amorphous indium gallium zinc oxide with an atomic ratio of In:Ga:Zn = 10:1:1, Zn atom (bonded to 4 O; 2.16 Å from the defect) at an O vacancy holding one H (charge +1; as H on metal; the missing O was bonded to 2 In, 1 Ga and 1 Zn; nearest metals In at 2.1 Å, Zn at 2.2 Å, In at 2.2 Å, Ga at 2.4 Å and In at 3.6 Å) | r²SCAN (remark: such values missed their lab check; a learned potential made the glass) | ⁶⁷Zn NMR quadrupolar coupling parameter C_Q 32.9 MHz | electric field gradient asymmetry parameter 0.26
amorphous InGaZnO4 of low density (5.53 g/cm³), Zn atom (bonded to 4 O at 1.92 to 2.03 Å) (the lower in coupling of 2 such), defect-free, quenched sample 2 | HSE06 on r2SCAN geometries (remark: such values missed their lab check; a learned potential made the glass) | ⁶⁷Zn NMR quadrupolar coupling parameter C_Q -16.8 MHz
amorphous indium gallium zinc oxide with an atomic ratio of In:Ga:Zn = 1:1:4, Zn atom (bonded to 3 O; to 4 O without the defect; 1.72 Å from the defect) at an O vacancy (charge 0; the missing O was bonded to 1 In and 3 Zn; nearest metals Zn at 1.5 Å, Zn at 1.7 Å, In at 1.9 Å, Zn at 2.5 Å and Zn at 3.6 Å) | r²SCAN (remark: such values missed their lab check; a learned potential made the glass) | ⁶⁷Zn NMR quadrupolar coupling parameter C_Q 14.0 MHz | electric field gradient asymmetry parameter 0.70
a-InZnO (In:Zn = 1:5), Zn atom (bonded to 4 O; 2.20 Å from the defect) at an O vacancy holding one H (charge +1; as H on metal; the missing O was bonded to 1 In and 4 Zn; nearest metals Zn at 1.8 Å, Zn at 2.2 Å, In at 2.2 Å, Zn at 2.6 Å and Zn at 2.7 Å) | LAK on r2SCAN geometries (remark: such values missed their lab check; a learned potential made the glass) | ⁶⁷Zn NMR quadrupolar coupling parameter C_Q 19.2 MHz
amorphous In-Ga-Zn oxide (In:Ga:Zn = 5:1:3), Zn atom (neighbours O at 1.88, 1.90 and 1.90 Å; nearest metal Zn at 2.90 Å; 2.54 Å from the defect) at an O vacancy (charge +2; the missing O was bonded to 2 In and 2 Zn; nearest metals In at 2.4 Å, Zn at 2.5 Å, Zn at 2.5 Å, In at 2.7 Å and Zn at 3.0 Å) | r²SCAN (remark: such values missed their lab check; a learned potential made the glass) | ⁶⁷Zn NMR quadrupolar coupling parameter C_Q 56.2 MHz | electric field gradient asymmetry parameter 0.05
amorphous In-Ga-Zn oxide (In:Ga:Zn = 2:1:3), Zn atom (bonded to 6 O; 2.50 Å from the defect) at interstitial H (charge -1; as a hydroxyl; nearest metals Zn at 2.5 Å, Zn at 2.5 Å, Zn at 2.6 Å, In at 2.7 Å and In at 2.7 Å) | HSE06 on r2SCAN geometries (remark: such values missed their lab check; a learned potential made the glass; metals trap two of the electrons, and in HSE06 such forms are almost never as stable as charge +1; includes a lasting rearrangement of the glass) | ⁶⁷Zn NMR quadrupolar coupling parameter C_Q -11.5 MHz
amorphous indium gallium zinc oxide with an atomic ratio of In:Ga:Zn = 1:1:2, Zn atom (bonded to 5 O at 2.06 to 2.15 Å), quenched, defect-free, sample ID 3 | r²SCAN (remark: such values missed their lab check; a learned potential made the glass) | ⁶⁷Zn NMR quadrupolar coupling parameter C_Q 11.9 MHz | electric field gradient asymmetry parameter 0.36
a-GaZnO (Ga:Zn = 5:1), Zn atom (bonded to 4 O; 3.41 Å from the defect) at interstitial H (charge -1; as a hydroxyl; nearest metals Ga at 2.3 Å, Ga at 2.4 Å, Ga at 2.4 Å, Ga at 2.9 Å and Ga at 3.0 Å) | HSE06 on r2SCAN geometries (remark: such values missed their lab check; a learned potential made the glass; metals trap two of the electrons, and in HSE06 such forms are almost never as stable as charge +1) | ⁶⁷Zn NMR quadrupolar coupling parameter C_Q -17.8 MHz
a-InZnO (In:Zn = 1:3), Zn atom (bonded to 4 O; 3.95 Å from the defect) at an O vacancy (charge +2; the missing O was bonded to 2 In and 2 Zn; nearest metals In at 2.2 Å, Zn at 2.5 Å, Zn at 2.5 Å, In at 2.7 Å and In at 3.2 Å) | HSE06 on r2SCAN geometries (remark: such values missed their lab check; a learned potential made the glass; the sign means little, as η is near 1) | ⁶⁷Zn NMR quadrupolar coupling parameter C_Q 8.8 MHz
a-InZnO (In:Zn = 5:1), Zn atom (bonded to 4 O at 1.88 to 2.14 Å), quenched, defect-free, sample ID 2 | LAK on r2SCAN geometries (remark: such values missed their lab check; a learned potential made the glass; the sign means little, as η is near 1) | ⁶⁷Zn NMR quadrupolar coupling parameter C_Q -23.2 MHz
amorphous indium gallium zinc oxide with an atomic ratio of In:Ga:Zn = 2:1:2, Zn atom (bonded to 5 O at 2.01 to 2.27 Å), quenched, defect-free, sample ID 1 | r2SCAN with semicore states (remark: such values missed their lab check; a learned potential made the glass) | ⁶⁷Zn NMR quadrupolar coupling parameter C_Q -13.9 MHz
amorphous indium gallium zinc oxide with an atomic ratio of In:Ga:Zn = 4:2:3, Zn atom (bonded to 4 O; to 5 O without the defect; 2.40 Å from the defect) at an O vacancy (charge 0; the missing O was bonded to 3 In and 1 Zn; nearest metals In at 1.7 Å, In at 2.1 Å, Zn at 2.4 Å, In at 2.7 Å and Zn at 3.1 Å) | LAK on r2SCAN geometries (remark: such values missed their lab check; a learned potential made the glass; it may ionize in a larger cell) | ⁶⁷Zn NMR quadrupolar coupling parameter C_Q 38.2 MHz
amorphous In-Ga-Zn oxide (In:Ga:Zn = 5:1:6), Zn atom (bonded to 4 O at 1.95 to 2.06 Å), defect-free, quenched sample 4 | r2SCAN with semicore states (remark: such values missed their lab check; a learned potential made the glass) | ⁶⁷Zn NMR quadrupolar coupling parameter C_Q -20.4 MHz
amorphous indium gallium zinc oxide with an atomic ratio of In:Ga:Zn = 2:3:1, Zn atom (bonded to 4 O at 1.92 to 2.22 Å), quenched, defect-free, sample ID 2 | r2SCAN with semicore states (remark: such values missed their lab check; a learned potential made the glass) | ⁶⁷Zn NMR quadrupolar coupling parameter C_Q 33.2 MHz
amorphous indium gallium zinc oxide with an atomic ratio of In:Ga:Zn = 3:1:2, Zn atom (neighbours O at 1.89, 1.97 and 2.07 Å; H at 1.62 Å; nearest metal Zn at 2.62 Å; 1.62 Å from the defect) at an O vacancy holding two H (charge 0; as two H on metals; the missing O was bonded to 2 In, 1 Ga and 1 Zn; nearest metals In at 2.1 Å, In at 2.1 Å, Ga at 2.3 Å, Zn at 2.8 Å and Ga at 3.3 Å) | r²SCAN (remark: such values missed their lab check; a learned potential made the glass; includes a lasting rearrangement of the glass) | ⁶⁷Zn NMR quadrupolar coupling parameter C_Q 35.4 MHz | electric field gradient asymmetry parameter 0.27
a-GaZnO (Ga:Zn = 1:5), Zn atom (bonded to 4 O; 3.97 Å from the defect) at an O vacancy holding two H (charge 0; as two H on metals; the missing O was bonded to 4 Zn; nearest metals Zn at 1.7 Å, Zn at 1.8 Å, Zn at 2.8 Å, Zn at 2.9 Å and Zn at 3.7 Å) | LAK on r2SCAN geometries (remark: such values missed their lab check; a learned potential made the glass) | ⁶⁷Zn NMR quadrupolar coupling parameter C_Q 8.5 MHz